Calculated properties

Q: What does DFT-PBE give for Zr3WRu2Si3 [Amm2] (+1.5% biaxial strain in the (001) plane)?
A: The density of states within about 0.2 eV of the Fermi energy is 0.410 states/eV per atom, the E$_{strain}$ is 7.643 meV atom⁻¹ and the average in-plane normal stress (+ tensile, − compressive) is 4.777 GPa.

Q: What does r2SCAN+rVV10 give for Sn$_2$MoS$_6$ [C2/m] (-2% uniaxial strain parallel to [100])?
A: The density of states within about 0.2 eV of the Fermi energy is 0.213 states/eV per atom, the spin polarisation of the electronic states near the Fermi level is 43.70 % and the highest spin moment of any atom is 1.535 Bohr magnetons.